Tl3Y2PuS6 (C2/m) by r2SCAN+rVV10 => volume 26 Å³ per atom